Computed values

amorphous SiO2 with 4.1 OH/nm², band of the Si-O stretch of OH bonded to Si (mixed with the motion of the slab's own bonds; 3 modes per cell) at the reacting site before the step O-H* + SiMe3Cl → O-SiMe3* + HCl, computational cell 1.5 nm² in area | GGA-PBEsol (remark: not checked against measurements; one small patch, and a learned potential made the glass) | infrared intensity I⊥ (per cell, field perpendicular to the surface plane): 170 km/mol
β-Si3N4(0001) with 6.0 NH2 and 6.0 NH per nm², band of the antisymmetric N-H stretch of weakly hydrogen-bonded NH2 bonded to Si (one mode per cell) at the reacting site after the step N-H* + SiMe2(NMe2)2 → N-SiMe2(NMe2)* + HNMe2, 1.5 nm² cell | r2SCAN+rVV10 (remark: not checked against measurements; the product may have lower forms) | infrared intensity I⊥ (per cell, field perpendicular to the surface plane): 9.9 km/mol
Ru(0001), with a full layer of H in fcc hollows, band of the in-plane vibration of H bonded to three Ru (the lower in wavenumber of 2 such; 26 modes per cell), computational cell 1.0 nm² in area | rev-vdW-DF2 (remark: not checked against measurements) | infrared intensity I⊥ (per cell, field perpendicular to the surface plane): 0.2 km/mol
otherwise H-passivated Si(001)-(2×1) surface, band of the Si-Si stretch of SiH2 bonded to two Si (mixed with the Si-Si stretch of SiH3 bonded to Si; motion of the slab's own bonds; one mode per cell) at the reacting site after the step Si2H6(g) → Si2H5* + H* (at the two atoms of one dimer (bare Si and bare Si)), computational cell 2.4 nm² in area | GGA-PBEsol (remark: not checked against measurements; the product may have lower forms) | infrared intensity I⊥ (per cell, field perpendicular to the surface plane): 0.0 km/mol